Simulation summary

formula; symmetry; case; functional; result
CaMgAl(101̄0) surface; P6̄2m; thickness t = 13.5 Å; HSE03; work function 3.1 eV
Ti₂Fe(110) surface; I4/mmm; thickness t = 6.3 Å; rMS-RPBEl; density of states within about 0.2 eV of the Fermi energy 0.890 states/eV per atom
CuIn₂Se₃Cl; P1; -; r2SCAN; "unit cell dimension a 5.706 Å; length of lattice vector b 5.901 Å; lattice constant c 7.023 Å"
Sr3Mg2Zn7; C2/m; (100) surface, 9.3 Å film; HSE06; work function 3.0 eV
Ta₃Nb₂VC₆; C2/m; neutral vacancy on the carbon sublattice (site 2 of 2), 36-atom cell, μi = μi(pure element); PBEsol; E_f 0.3 eV
SrSnF₆(001) surface; Fm3̄m; thickness t = 17.5 Å; r2SCAN; EA 3.5 eV
MgTi₂Pd₄Zn; R3̄m; neutral vacancy on the titanium sublattice, supercell size: 32 atoms; PBEsol; density of states within about 0.4 eV of the Fermi energy 0.822 states/eV per atom
BaOsF₆(112̄0) surface; R3̄m; thickness t = 11.3 Å; r2SCAN; EA 5.3 eV
La2Cu3ZnAl4; P-4m2; neutral Cu-on-Al antisite (site 1 of 3), 30-atom cell; r2SCAN; density of states within about 0.4 eV of the Fermi energy 0.559 states/eV per atom
Rb2ZrCl2I4; C2/m; (001) surface, 6.4 Å film; HSE06; calculated minimum vertical band gap 2.998 eV
Al6PAs5; C2; (100) surface, 17.9 Å film; TASK; ionization potential (IP) 5.8 eV
Sc₃AgAl₃Ge₂(101̄0) surface; P6̄2m; thickness t = 5.8 Å; r2SCAN; density of states within about 0.2 eV of the Fermi energy 0.239 states/eV per atom